{"compound": "hydroxylated bixbyite In2O3(111) surface with a bridging OH density of 3.4 nm⁻²", "system": "reaction O-H* + O-In(acac)2* → (O)2In(acac)* + Hacac (later ligand exchange; following O-H* + In(acac)3 → O-In(acac)2* + Hacac; the grafted In is bonded to one O and one OH of the surface), periodic surface cell, 1.78 nm²", "method": "HSE06-D3(BJ)//r2SCAN+rVV10", "remark": "not checked against measurements; may be largely strain", "ΔE_rxn (separated products) [eV]": 2.57, "ΔE(ads. products), pre-desorption reaction energy [eV]": 1.56, "energy of desorption of the gaseous product [eV]": 1.01}
{"compound": "SiHCl2 adsorbed on Ni-terminated δ-Ni2Si(100) (axes b < a < c) precovered with 22.9 Ni per nm²", "system": "cell cross-section 1.05 nm^2", "method": "RPBE//rev-vdW-DF2", "remark": "the same calculation in rev-vdW-DF2 missed its lab check on clean surfaces", "ΔE_form with HCl, SiH4 and H2 gases as the energy reference [eV]": -2.91, "adsorption energy relative to that on the clean surface (positive = destabilized) [eV]": -0.58}
{"compound": "AlF2I adsorbed on the Al-terminated NiAl(100) surface", "method": "optB88-vdW//rev-vdW-DF2", "remark": "the same calculation in rev-vdW-DF2 missed its lab check on binding energies", "ΔG of adsorption at 200 °C and a pressure of 10 Pa, harmonic adsorbate model [eV]": -1.65, "ΔG of adsorption at 300 °C and a pressure of 10 Pa, harmonic adsorbate model [eV]": -1.39, "ΔG of adsorption at 400 °C and a pressure of 10 Pa, harmonic adsorbate model [eV]": -1.13}
{"compound": "additional palladium atom in the amorphous W50Si20N30 matrix", "system": "atom relaxed after insertion at the largest voids, unweighted mean over sites", "method": "r²SCAN", "remark": "not checked against measurements; a learned potential made the glass", "solution energy relative to bulk Pd [eV]": 0.12}
{"compound": "4H-SiC", "system": "defect pair of the O interstitial and a Si-on-C antisite (O_{i}–Si_{C}), most stable geometry for each charge state", "method": "r²SCAN", "remark": "not checked against measurements", "relaxation volume at charge -2, Fermi level at the top of the valence band [Å³]": 24.8, "relaxation volume ΔV_rel of the -2 charge state, Fermi energy at the conduction band edge [Å³]": 24.1, "∂E^f/∂ε_biax, (001) plane, tensile ε > 0, q = -2, E_F = VBM [meV/%]": -524, "lowest slope of formation energy vs. tensile strain among defect orientations, uniaxial stress along [100], charge -2, Fermi level at the valence band maximum [meV/%]": -211, "maximum strain derivative of the defect formation energy over orientations, uniaxial tension along [100], charge state -2, Fermi level at the VBM [meV/%]": -209}
{"compound": "HfO2/SiO2 on Si(110)", "system": "Si dangling bond (backed by three Si, a centre of the Pb family) with added F near the interface, 0.6 Å into the Si from interface 4, the lower (110) face of Si against SiO2", "method": "HSE06", "remark": "one site in one model", "net spin magnetic moment in charge state 0 [μ_B]": 0.00, "F–Si bond length, the shortest bond of the F atom, in charge state 0 [angstrom]": 1.615, "atomic charge of F in the intrinsic atomic orbital basis, charge state 0 [e]": -0.55}
{"compound": "amorphous ternary oxide containing indium and zinc in a mole ratio of 1 to 5", "system": "O atom (bonded to 1 In and 3 Zn; 3.01 Å from the defect) at an O vacancy holding one H (charge +1; as H on metal; the missing O was bonded to 1 In and 3 Zn; nearest metals In at 2.0 Å, Zn at 2.1 Å, Zn at 2.3 Å, Zn at 3.1 Å and Zn at 3.2 Å)", "method": "r²SCAN", "remark": "not checked against measurements; a learned potential made the glass; without the cell's charged background, about 0.2 eV higher per unit of positive charge; with the core hole its sign may differ", "ΔE_B(O 1s, initial state) with respect to the pristine-film O average [eV]": 0.11, "change in the atom's initial-state O 1s binding energy on introducing the defect [eV]": 0.03}
{"compound": "Nb(110) slab, initially bare, with O surface coverage of 13.0 atoms per square nanometre", "system": "0.92 nm^2 surface supercell", "method": "r2SCAN+rVV10", "remark": "from a provisional projection", "⟨ICOHP⟩ of intact Nb–Nb back bonds, before modification, surface Nb sites taking up 1 added O [eV]": -1.86, "final-state average ICOHP of the unbroken back bonds to Nb of surface Nb atoms having 1 added O neighbours [eV]": -1.66}
{"compound": "(OH + H)/GaAs(110) at full coverage (one OH atop each surface Ga, one H atop each surface As)", "system": "band of the O-H stretch of weakly hydrogen-bonded OH bonded to Ga (one mode per cell) at the reacting site after the step O-H* + MoO2Cl2 → O-MoO2Cl* + HCl, supercell cross-section 1.4 nm²", "method": "r2SCAN+rVV10", "remark": "the product may have lower forms; rough for a hydrogen-bonded group", "ν_anh (Morse estimate) [cm⁻¹]": 3516}
{"compound": "gas-phase ion-pair formation e⁻ + SbMe2(NEt2) → SbMe(NEt2)⁺ + CH3⁻ + e⁻", "method": "r2SCAN-D4//ωB97X-D3(BJ)", "remark": "not checked against measurements", "E_th (thermochemical, 0 K) [eV]": 8.53}
{"compound": "Zn at an Zr site in a-Ru50Zr50", "system": "average over sites", "method": "RPBE on r2SCAN geometries", "remark": "the same calculation in r2SCAN missed its lab check; a learned potential made the glass; only 1 site gave a value; sites were chosen for an easy hop of the host's atom", "relative activation energy for vacancy hopping vs Zr (barrier difference less binding) [eV]": -0.07}
{"compound": "β-Ga2O3", "space_group": "C2/m", "system": "defect pair of an O vacancy and C replacing O (V_{O}–C_{O}), 4-fold Ga-coordinated O site (mean distance 2.01 Å) and 3-fold Ga-coordinated O site (mean distance 1.87 Å), total magnetic moment 0 μB for q = +2 and 1 μB for q = +1, metastable configuration for q = +1", "method": "HSE06", "remark": "one charge is never the lowest (negative U); from an extrapolated curve; such values missed their lab check", "ΔE_rel at q = +1, initial geometry q = +2 [eV]": 1.73}